Relaxed structures from a DFT study of dicobalt hexacarbonyl tert-butylacetylene adsorbed on fluorinated rutile TiO2(110), with 5.2 terminal F and 5.2 bridging F per nm²

They can include metastable forms and reference structures, such as a clean host or a free molecule. Learned potentials proposed many of the starting structures, and made any amorphous part.

A slab (F16H16O96Ti48), relaxed in r2SCAN+rVV10 with the first 72 atoms held:
176
Lattice="13.4659 0 0 -6.2412 11.3637 0 0 0 28" pbc="T T F"
H 0.753 0.41 5
H 3.339 1.83 5
H 5.926 3.251 5
H 8.512 4.671 5
H -2.368 6.092 5
H 0.219 7.512 5
H 2.805 8.933 5
H 5.391 10.353 5
H 6.344 0.696 5.433
O 2.668 1.247 5.391
H 8.93 2.116 5.433
O 5.254 2.667 5.391
H 11.517 3.537 5.433
O 7.84 4.088 5.391
H 0.637 4.957 5.433
O 10.427 5.508 5.391
H 3.223 6.378 5.433
O -0.453 6.929 5.391
H 5.81 7.798 5.433
O 2.134 8.349 5.391
H 8.396 9.219 5.433
O 4.72 9.77 5.391
H -2.483 10.639 5.433
O 7.306 11.19 5.391
O 6.733 0 6.001
O 9.319 1.421 6.001
O -1.56 2.841 6.001
O 1.026 4.261 6.001
O 3.612 5.682 6.001
O 6.199 7.102 6.001
O -4.681 8.523 6.001
O -2.095 9.943 6.001
Ti 0 0 7.27
O 11.562 0.402 7.27
Ti 8.026 0.71 7.27
O 4.49 1.019 7.27
Ti 2.586 1.42 7.27
O 0.682 1.822 7.27
Ti 10.612 2.131 7.27
O 7.077 2.439 7.27
Ti 5.173 2.841 7.27
O 3.269 3.243 7.27
Ti -0.267 3.551 7.27
O 9.663 3.86 7.27
Ti 7.759 4.261 7.27
O 5.855 4.663 7.27
Ti 2.319 4.972 7.27
O -1.217 5.28 7.27
Ti -3.121 5.682 7.27
O 8.441 6.084 7.27
Ti 4.905 6.392 7.27
O 1.37 6.7 7.27
Ti -0.534 7.102 7.27
O -2.438 7.504 7.27
Ti 7.492 7.813 7.27
O 3.956 8.121 7.27
Ti 2.052 8.523 7.27
O 0.148 8.925 7.27
Ti -3.388 9.233 7.27
O 6.542 9.541 7.27
Ti 4.638 9.943 7.27
O 2.735 10.345 7.27
Ti -0.801 10.654 7.27
O -4.337 10.962 7.27
O 6.733 0 8.538
O 9.319 1.421 8.538
O -1.56 2.841 8.538
O 1.026 4.261 8.538
O 3.612 5.682 8.538
O 6.199 7.102 8.538
O -4.681 8.523 8.538
O -2.095 9.943 8.538
O 2.608 1.408 9.28
O 5.195 2.828 9.28
O 7.781 4.249 9.28
O -3.099 5.669 9.28
O -0.512 7.09 9.28
O 2.074 8.51 9.279
O 4.66 9.931 9.28
O -6.219 11.351 9.28
O 4.848 0.372 10.544
O 11.225 1.02 10.53
Ti 9.318 1.401 10.499
O 7.435 1.792 10.544
O 0.346 2.44 10.53
Ti 11.904 2.821 10.498
O 10.021 3.213 10.544
O 2.932 3.861 10.53
Ti 1.024 4.242 10.498
O -0.859 4.633 10.544
O 5.518 5.281 10.53
Ti 3.611 5.662 10.499
O 1.728 6.054 10.544
O 8.105 6.702 10.53
Ti 6.197 7.082 10.498
O 4.314 7.474 10.544
O -2.775 8.122 10.53
Ti 8.783 8.503 10.499
O 6.9 8.895 10.544
O -0.188 9.543 10.53
Ti -2.096 9.924 10.498
O -3.979 10.315 10.544
O 2.398 10.963 10.53
Ti 0.49 11.344 10.499
Ti 1.254 0.667 10.573
Ti 3.84 2.088 10.573
Ti 6.427 3.508 10.573
Ti 9.013 4.928 10.573
Ti -1.867 6.349 10.573
Ti 0.72 7.769 10.573
Ti 3.306 9.19 10.573
Ti 5.892 10.61 10.573
O 2.599 1.408 11.821
O 5.186 2.829 11.821
O 7.772 4.249 11.821
O -3.108 5.67 11.821
O -0.521 7.09 11.821
O 2.065 8.511 11.821
O 4.651 9.931 11.821
O -6.228 11.352 11.821
O 9.335 1.398 12.521
O -1.544 2.818 12.521
O 1.042 4.239 12.521
O 3.628 5.659 12.521
O 6.215 7.08 12.521
O -4.665 8.5 12.521
O -2.078 9.921 12.521
O 0.508 11.341 12.521
Ti 8.08 0.617 13.713
Ti 10.667 2.038 13.713
Ti -0.213 3.458 13.713
Ti 2.373 4.878 13.713
Ti 4.96 6.299 13.713
Ti 7.546 7.719 13.713
Ti -3.334 9.14 13.713
Ti -0.747 10.56 13.713
O 11.562 0.412 13.778
O 4.522 0.97 13.799
O 0.682 1.832 13.778
O 7.108 2.391 13.799
O 3.269 3.253 13.778
O 9.695 3.811 13.799
O 5.855 4.673 13.778
O -1.185 5.232 13.799
O 8.441 6.094 13.778
O 1.401 6.652 13.799
O -2.438 7.514 13.778
O 3.988 8.072 13.799
O 0.148 8.934 13.778
O 6.574 9.493 13.799
O 2.734 10.355 13.778
O -4.306 10.913 13.799
Ti 2.634 1.34 13.902
Ti 5.22 2.761 13.902
Ti 7.807 4.181 13.902
Ti -3.073 5.602 13.902
Ti -0.487 7.022 13.902
Ti 2.1 8.442 13.902
Ti 4.686 9.863 13.902
Ti -6.194 11.284 13.902
F 9.336 1.398 15.02
F -1.544 2.819 15.02
F 1.042 4.239 15.02
F 3.629 5.66 15.02
F 6.215 7.08 15.02
F -4.665 8.501 15.02
F -2.078 9.921 15.02
F 0.508 11.341 15.02
F -0.004 0.017 15.654
F 2.583 1.438 15.654
F 5.169 2.858 15.654
F 7.755 4.279 15.654
F -3.124 5.699 15.654
F -0.538 7.12 15.654
F 2.048 8.54 15.654
F 4.635 9.96 15.654

A slab (C12Co2F16H26O102Ti48), relaxed in r2SCAN+rVV10 with the first 72 atoms held:
206
Lattice="13.4659 0 0 -6.2412 11.3637 0 0 0 35" pbc="T T F"
H 0.753 0.41 5
H 3.339 1.83 5
H 5.926 3.251 5
H 8.512 4.671 5
H -2.368 6.092 5
H 0.219 7.512 5
H 2.805 8.933 5
H 5.391 10.353 5
H 6.344 0.696 5.433
O 2.668 1.247 5.391
H 8.93 2.116 5.433
O 5.254 2.667 5.391
H 11.517 3.537 5.433
O 7.84 4.088 5.391
H 0.637 4.957 5.433
O 10.427 5.508 5.391
H 3.223 6.378 5.433
O -0.453 6.929 5.391
H 5.81 7.798 5.433
O 2.134 8.349 5.391
H 8.396 9.219 5.433
O 4.72 9.77 5.391
H -2.483 10.639 5.433
O 7.306 11.19 5.391
O 6.733 0 6.001
O 9.319 1.421 6.001
O -1.56 2.841 6.001
O 1.026 4.261 6.001
O 3.612 5.682 6.001
O 6.199 7.102 6.001
O -4.681 8.523 6.001
O -2.095 9.943 6.001
Ti 0 0 7.27
O 11.562 0.402 7.27
Ti 8.026 0.71 7.27
O 4.49 1.019 7.27
Ti 2.586 1.42 7.27
O 0.682 1.822 7.27
Ti 10.612 2.131 7.27
O 7.077 2.439 7.27
Ti 5.173 2.841 7.27
O 3.269 3.243 7.27
Ti -0.267 3.551 7.27
O 9.663 3.86 7.27
Ti 7.759 4.261 7.27
O 5.855 4.663 7.27
Ti 2.319 4.972 7.27
O -1.217 5.28 7.27
Ti -3.121 5.682 7.27
O 8.441 6.084 7.27
Ti 4.905 6.392 7.27
O 1.37 6.7 7.27
Ti -0.534 7.102 7.27
O -2.438 7.504 7.27
Ti 7.492 7.813 7.27
O 3.956 8.121 7.27
Ti 2.052 8.523 7.27
O 0.148 8.925 7.27
Ti -3.388 9.233 7.27
O 6.542 9.541 7.27
Ti 4.638 9.943 7.27
O 2.735 10.345 7.27
Ti -0.801 10.654 7.27
O -4.337 10.962 7.27
O 6.733 0 8.538
O 9.319 1.421 8.538
O -1.56 2.841 8.538
O 1.026 4.261 8.538
O 3.612 5.682 8.538
O 6.199 7.102 8.538
O -4.681 8.523 8.538
O -2.095 9.943 8.538
O 2.606 1.409 9.288
O 5.193 2.83 9.289
O 7.779 4.249 9.289
O -3.1 5.671 9.288
O -0.514 7.091 9.287
O 2.073 8.511 9.287
O 4.66 9.933 9.286
O -6.219 11.353 9.285
O 4.849 0.376 10.542
O 11.227 1.022 10.535
Ti 9.326 1.407 10.487
O 7.436 1.795 10.545
O 0.347 2.442 10.535
Ti 11.912 2.827 10.489
O 10.022 3.216 10.545
O 2.933 3.862 10.536
Ti 1.031 4.248 10.49
O -0.858 4.636 10.546
O 5.519 5.282 10.534
Ti 3.618 5.668 10.488
O 1.728 6.056 10.545
O 8.105 6.703 10.532
Ti 6.204 7.087 10.488
O 4.315 7.476 10.545
O -2.774 8.125 10.536
Ti 8.788 8.508 10.484
O 6.9 8.897 10.543
O -0.187 9.545 10.532
Ti -2.088 9.931 10.482
O -3.979 10.318 10.545
O 2.4 10.966 10.534
Ti 0.498 11.35 10.488
Ti 1.264 0.674 10.558
Ti 3.857 2.099 10.572
Ti 6.441 3.516 10.577
Ti 9.021 4.934 10.577
Ti -1.861 6.355 10.573
Ti 0.726 7.775 10.571
Ti 3.31 9.193 10.578
Ti 5.893 10.612 10.572
O 2.603 1.41 11.829
O 5.188 2.828 11.83
O 7.774 4.25 11.83
O -3.107 5.671 11.829
O -0.518 7.091 11.827
O 2.067 8.512 11.827
O 4.654 9.932 11.826
O -6.224 11.352 11.826
O 9.334 1.409 12.522
O -1.545 2.828 12.525
O 1.04 4.245 12.525
O 3.628 5.667 12.524
O 6.214 7.082 12.523
O 8.792 8.502 12.515
O -2.073 9.934 12.515
O 0.508 11.35 12.522
Ti 8.079 0.634 13.706
Ti 10.666 2.05 13.709
Ti -0.214 3.466 13.716
Ti 2.371 4.886 13.71
Ti 4.952 6.312 13.712
Ti 7.535 7.731 13.712
Ti -3.329 9.137 13.675
Ti -0.743 10.567 13.709
O 11.559 0.416 13.774
O 4.522 0.974 13.813
O 0.681 1.835 13.776
O 7.107 2.396 13.809
O 3.272 3.258 13.778
O 9.695 3.82 13.813
O 5.855 4.677 13.791
O -1.186 5.236 13.812
O 8.438 6.098 13.79
O 1.401 6.658 13.809
O -2.439 7.517 13.761
O 3.986 8.079 13.808
O 0.151 8.941 13.774
O 6.573 9.496 13.797
O 2.738 10.361 13.781
O -4.303 10.919 13.809
Ti 2.634 1.349 13.871
Ti 5.219 2.771 13.903
Ti 7.8 4.197 13.912
Ti -3.078 5.609 13.903
Ti -0.484 7.025 13.892
Ti 2.098 8.456 13.904
Ti 4.68 9.877 13.904
Ti -6.196 11.291 13.864
F 9.337 1.403 15.023
F -1.543 2.818 15.027
F 1.047 4.239 15.026
F 3.627 5.662 15.025
F 6.208 7.092 15.023
F -4.654 8.515 15.013
F -2.079 9.907 15.015
F 0.516 11.341 15.022
F 13.448 0.007 15.638
F 2.575 1.453 15.646
F -0.558 7.151 15.648
F 5.163 2.854 15.666
F 7.76 4.27 15.669
F -3.124 5.738 15.662
F 2.039 8.556 15.66
F 4.646 9.969 15.662
H -4.105 10.51 16.442
H 4.889 0.431 16.822
O 7.994 7.005 17.398
C -3.975 10.447 17.507
H -0.707 10.398 17.711
C 5.264 0.089 17.786
O 0.299 2.133 17.767
H 3.408 2.113 17.895
C 8.631 7.777 17.942
H 6.168 0.656 18.018
C 0.599 1.145 18.246
O -1.226 7.739 18.475
C -3.251 10.899 18.523
C -2.243 8.242 18.571
O 5.802 9.482 18.579
C 6.76 10.078 18.736
Co -3.826 8.991 18.796
C 4.207 0.333 18.873
C 3.823 1.824 18.86
H 4.721 2.42 19.036
Co -5.176 10.969 18.972
H 3.1 2.05 19.645
H -1.153 10.28 20.268
C -1.494 11.316 20.25
H 5.595 0.593 20.503
C -4.074 8.625 20.514
C 1.086 0.068 20.698
H 3.985 0.078 21.021
O -4.258 8.386 21.616
O 1.107 0.394 21.791

A slab (C12Co2F16H26O102Ti48), relaxed in r2SCAN+rVV10 with the first 72 atoms held:
206
Lattice="13.4659 0 0 -6.2412 11.3637 0 0 0 35" pbc="T T F"
H 0.753 0.41 5
H 3.339 1.83 5
H 5.926 3.251 5
H 8.512 4.671 5
H -2.368 6.092 5
H 0.219 7.512 5
H 2.805 8.933 5
H 5.391 10.353 5
H 6.344 0.696 5.433
O 2.668 1.247 5.391
H 8.93 2.116 5.433
O 5.254 2.667 5.391
H 11.517 3.537 5.433
O 7.84 4.088 5.391
H 0.637 4.957 5.433
O 10.427 5.508 5.391
H 3.223 6.378 5.433
O -0.453 6.929 5.391
H 5.81 7.798 5.433
O 2.134 8.349 5.391
H 8.396 9.219 5.433
O 4.72 9.77 5.391
H -2.483 10.639 5.433
O 7.306 11.19 5.391
O 6.733 0 6.001
O 9.319 1.421 6.001
O -1.56 2.841 6.001
O 1.026 4.261 6.001
O 3.612 5.682 6.001
O 6.199 7.102 6.001
O -4.681 8.523 6.001
O -2.095 9.943 6.001
Ti 0 0 7.27
O 11.562 0.402 7.27
Ti 8.026 0.71 7.27
O 4.49 1.019 7.27
Ti 2.586 1.42 7.27
O 0.682 1.822 7.27
Ti 10.612 2.131 7.27
O 7.077 2.439 7.27
Ti 5.173 2.841 7.27
O 3.269 3.243 7.27
Ti -0.267 3.551 7.27
O 9.663 3.86 7.27
Ti 7.759 4.261 7.27
O 5.855 4.663 7.27
Ti 2.319 4.972 7.27
O -1.217 5.28 7.27
Ti -3.121 5.682 7.27
O 8.441 6.084 7.27
Ti 4.905 6.392 7.27
O 1.37 6.7 7.27
Ti -0.534 7.102 7.27
O -2.438 7.504 7.27
Ti 7.492 7.813 7.27
O 3.956 8.121 7.27
Ti 2.052 8.523 7.27
O 0.148 8.925 7.27
Ti -3.388 9.233 7.27
O 6.542 9.541 7.27
Ti 4.638 9.943 7.27
O 2.735 10.345 7.27
Ti -0.801 10.654 7.27
O -4.337 10.962 7.27
O 6.733 0 8.538
O 9.319 1.421 8.538
O -1.56 2.841 8.538
O 1.026 4.261 8.538
O 3.612 5.682 8.538
O 6.199 7.102 8.538
O -4.681 8.523 8.538
O -2.095 9.943 8.538
O 2.603 1.408 9.286
O 5.191 2.828 9.287
O 7.778 4.25 9.287
O -3.103 5.67 9.288
O -0.515 7.09 9.288
O 2.07 8.511 9.288
O 4.657 9.931 9.288
O -6.224 11.35 9.285
O 4.854 0.377 10.545
O 11.231 1.024 10.534
Ti 9.339 1.415 10.49
O 7.44 1.798 10.545
O 0.351 2.444 10.535
Ti -1.541 2.835 10.49
O 10.026 3.218 10.545
O 2.937 3.865 10.534
Ti 1.045 4.254 10.487
O -0.854 4.639 10.544
O 5.524 5.285 10.532
Ti 3.631 5.675 10.488
O 1.733 6.059 10.544
O 8.11 6.707 10.536
Ti 6.217 7.096 10.483
O 4.318 7.48 10.542
O -2.768 8.127 10.532
Ti -4.66 8.518 10.485
O 6.905 8.9 10.544
O -0.182 9.547 10.534
Ti -2.073 9.936 10.488
O -3.973 10.321 10.543
O 2.404 10.968 10.535
Ti 0.511 11.358 10.489
Ti 1.367 0.731 10.572
Ti 3.95 2.149 10.576
Ti 6.533 3.569 10.571
Ti 9.119 4.99 10.573
Ti -1.763 6.407 10.577
Ti 0.818 7.824 10.576
Ti 3.401 9.244 10.572
Ti 5.996 10.669 10.556
O 2.604 1.411 11.826
O 5.191 2.832 11.828
O 7.777 4.251 11.827
O -3.102 5.674 11.829
O -0.516 7.093 11.829
O 2.071 8.512 11.829
O 4.655 9.933 11.829
O -6.224 11.352 11.826
O 9.338 1.409 12.525
O -1.544 2.829 12.525
O 1.041 4.25 12.522
O 3.629 5.668 12.522
O 6.208 7.087 12.515
O -4.655 8.513 12.516
O -2.073 9.927 12.523
O 0.508 11.35 12.523
Ti 8.083 0.628 13.709
Ti 10.669 2.047 13.716
Ti -0.213 3.469 13.709
Ti 2.369 4.892 13.705
Ti 4.961 6.303 13.709
Ti 7.554 7.719 13.676
Ti -3.329 9.158 13.713
Ti -0.746 10.577 13.711
O 11.567 0.419 13.773
O 4.524 0.979 13.808
O 0.686 1.84 13.773
O 7.11 2.398 13.809
O 3.268 3.256 13.78
O 9.698 3.819 13.813
O 5.855 4.678 13.774
O -1.186 5.24 13.813
O 8.445 6.099 13.762
O 1.404 6.66 13.809
O -2.434 7.523 13.789
O 3.991 8.078 13.814
O 0.15 8.94 13.788
O 6.574 9.498 13.811
O 2.733 10.359 13.774
O -4.301 10.92 13.797
Ti 2.635 1.357 13.904
Ti 5.22 2.774 13.903
Ti 7.812 4.186 13.893
Ti -3.067 5.614 13.903
Ti -0.487 7.04 13.911
Ti 2.1 8.455 13.901
Ti 4.687 9.873 13.868
Ti -6.19 11.295 13.863
F 9.341 1.398 15.025
F -1.536 2.821 15.026
F 1.046 4.245 15.023
F 3.632 5.656 15.021
F 6.233 7.077 15.016
F 8.791 8.504 15.015
F -2.078 9.936 15.023
F 0.514 11.348 15.024
F 0.016 0.031 15.637
F 7.746 4.314 15.649
F 4.623 9.988 15.643
F 2.574 1.437 15.662
F 5.166 2.877 15.659
F 10.315 5.724 15.662
F -0.528 7.118 15.668
F 2.055 8.552 15.663
H 6.781 9.127 16.44
H 4.219 7.506 16.799
O -3.002 8.418 17.436
C 6.753 8.989 17.504
O 11.476 0.926 17.729
H 5.042 6.21 17.692
C 4.295 7.003 17.762
H 3.575 9.653 17.873
H 3.329 6.544 17.983
C -3.999 8.295 17.971
C 12.14 0.143 18.221
O 7.555 5.227 18.465
C 5.973 8.626 18.515
O 2.306 0.231 18.61
C 7.678 6.355 18.571
Co 7.891 8.091 18.807
C 3.592 9.145 18.838
C -4.954 11.104 18.753
C 4.646 8.024 18.854
H 2.607 8.705 19.007
Co 6.938 10.29 18.967
H 3.783 9.876 19.625
C 4.671 7.361 20.23
H 5.371 6.523 20.252
H 3.678 6.979 20.474
C 8.302 8.1 20.533
C 6.509 10.525 20.686
H 4.962 8.072 21.005
O 8.579 8.125 21.641
O 6.205 10.684 21.774

A slab (C12Co2F16H26O102Ti48), relaxed in r2SCAN+rVV10 with the first 72 atoms held:
206
Lattice="13.4659 0 0 -6.2412 11.3637 0 0 0 35" pbc="T T F"
H 0.753 0.41 5
H 3.339 1.83 5
H 5.926 3.251 5
H 8.512 4.671 5
H -2.368 6.092 5
H 0.219 7.512 5
H 2.805 8.933 5
H 5.391 10.353 5
H 6.344 0.696 5.433
O 2.668 1.247 5.391
H 8.93 2.116 5.433
O 5.254 2.667 5.391
H 11.517 3.537 5.433
O 7.84 4.088 5.391
H 0.637 4.957 5.433
O 10.427 5.508 5.391
H 3.223 6.378 5.433
O -0.453 6.929 5.391
H 5.81 7.798 5.433
O 2.134 8.349 5.391
H 8.396 9.219 5.433
O 4.72 9.77 5.391
H -2.483 10.639 5.433
O 7.306 11.19 5.391
O 6.733 0 6.001
O 9.319 1.421 6.001
O -1.56 2.841 6.001
O 1.026 4.261 6.001
O 3.612 5.682 6.001
O 6.199 7.102 6.001
O -4.681 8.523 6.001
O -2.095 9.943 6.001
Ti 0 0 7.27
O 11.562 0.402 7.27
Ti 8.026 0.71 7.27
O 4.49 1.019 7.27
Ti 2.586 1.42 7.27
O 0.682 1.822 7.27
Ti 10.612 2.131 7.27
O 7.077 2.439 7.27
Ti 5.173 2.841 7.27
O 3.269 3.243 7.27
Ti -0.267 3.551 7.27
O 9.663 3.86 7.27
Ti 7.759 4.261 7.27
O 5.855 4.663 7.27
Ti 2.319 4.972 7.27
O -1.217 5.28 7.27
Ti -3.121 5.682 7.27
O 8.441 6.084 7.27
Ti 4.905 6.392 7.27
O 1.37 6.7 7.27
Ti -0.534 7.102 7.27
O -2.438 7.504 7.27
Ti 7.492 7.813 7.27
O 3.956 8.121 7.27
Ti 2.052 8.523 7.27
O 0.148 8.925 7.27
Ti -3.388 9.233 7.27
O 6.542 9.541 7.27
Ti 4.638 9.943 7.27
O 2.735 10.345 7.27
Ti -0.801 10.654 7.27
O -4.337 10.962 7.27
O 6.733 0 8.538
O 9.319 1.421 8.538
O -1.56 2.841 8.538
O 1.026 4.261 8.538
O 3.612 5.682 8.538
O 6.199 7.102 8.538
O -4.681 8.523 8.538
O -2.095 9.943 8.538
O 2.604 1.409 9.288
O 5.19 2.828 9.288
O 7.777 4.249 9.288
O -3.103 5.67 9.287
O -0.516 7.09 9.286
O 2.071 8.511 9.287
O 4.657 9.931 9.287
O -6.224 11.351 9.286
O 4.854 0.379 10.545
O 11.231 1.025 10.535
Ti 9.341 1.415 10.49
O 7.441 1.799 10.545
O 0.351 2.445 10.536
Ti -1.54 2.835 10.489
O 10.026 3.219 10.545
O 2.937 3.866 10.535
Ti 1.046 4.255 10.488
O -0.854 4.639 10.545
O 5.523 5.286 10.533
Ti 3.632 5.674 10.49
O 1.733 6.06 10.545
O 8.111 6.708 10.535
Ti 6.218 7.095 10.483
O 4.318 7.48 10.542
O -2.768 8.128 10.532
Ti -4.659 8.518 10.482
O 6.905 8.901 10.544
O -0.182 9.549 10.535
Ti -2.073 9.938 10.488
O -3.974 10.323 10.542
O 2.404 10.969 10.535
Ti 0.513 11.358 10.488
Ti 1.369 0.733 10.573
Ti 3.954 2.153 10.576
Ti 6.537 3.571 10.577
Ti 9.119 4.991 10.573
Ti -1.761 6.41 10.571
Ti 0.822 7.828 10.579
Ti 3.405 9.246 10.568
Ti 6 10.671 10.56
O 2.602 1.414 11.831
O 5.189 2.836 11.831
O 7.774 4.258 11.83
O -3.105 5.677 11.826
O -0.518 7.098 11.826
O 2.068 8.518 11.826
O 4.655 9.935 11.826
O -6.226 11.357 11.828
O 9.335 1.416 12.525
O -1.548 2.834 12.525
O 1.04 4.255 12.523
O 3.627 5.67 12.524
O 6.208 7.09 12.516
O -4.658 8.521 12.515
O -2.079 9.937 12.523
O 0.508 11.361 12.523
Ti 8.01 0.768 13.71
Ti 10.59 2.194 13.717
Ti -0.287 3.607 13.709
Ti 2.296 5.029 13.711
Ti 4.877 6.453 13.715
Ti 7.48 7.856 13.673
Ti -3.401 9.289 13.711
Ti -0.819 10.716 13.706
O 11.56 0.42 13.8
O 4.519 0.982 13.785
O 0.684 1.845 13.798
O 7.111 2.409 13.791
O 3.268 3.264 13.812
O 9.693 3.824 13.789
O 5.854 4.685 13.814
O -1.188 5.245 13.786
O 8.439 6.108 13.79
O 1.399 6.666 13.785
O -2.438 7.527 13.801
O 3.985 8.081 13.773
O 0.15 8.947 13.804
O 6.578 9.505 13.787
O 2.733 10.368 13.798
O -4.306 10.923 13.792
Ti -0.013 0.045 13.873
Ti 2.573 1.47 13.902
Ti 5.16 2.89 13.91
Ti 7.742 4.308 13.906
Ti -3.13 5.731 13.895
Ti -0.544 7.15 13.905
Ti 2.037 8.573 13.903
Ti 4.628 9.995 13.865
F 9.334 1.412 15.027
F -1.543 2.833 15.026
F 1.038 4.256 15.024
F 3.62 5.684 15.024
F 6.219 7.109 15.015
F -4.668 8.503 15.016
F -2.072 9.934 15.023
F 0.506 11.36 15.024
F 4.656 9.88 15.639
F 2.611 1.381 15.665
F 5.208 2.789 15.666
F 7.794 4.257 15.668
F -3.104 5.659 15.655
F -0.509 7.072 15.662
F 2.096 8.488 15.661
F -6.217 11.347 15.65
H 6.792 9.099 16.46
H -3.931 10.399 16.833
O 5.46 5.584 17.41
C 6.929 9.035 17.523
O 11.169 0.686 17.743
H -3.27 9.013 17.727
C -3.55 10.066 17.798
H 0.819 0.71 17.899
C 6.089 6.359 17.959
H -2.652 10.643 18.025
C 5.239 11.073 18.24
O 9.703 6.366 18.471
C 7.647 9.496 18.538
C 8.678 6.852 18.577
O 3.247 8.036 18.631
Co 7.089 7.582 18.811
C 4.201 8.642 18.774
C 1.237 0.428 18.866
C -4.609 10.305 18.885
H 2.129 1.033 19.041
Co 5.724 9.55 18.988
H 0.51 0.652 19.649
H -3.724 8.897 20.288
C -4.066 9.933 20.264
C 6.856 7.225 20.534
H -3.219 10.575 20.513
C 5.75 10.036 20.708
H -4.829 10.061 21.035
O 6.684 6.995 21.639
O 5.776 10.378 21.796
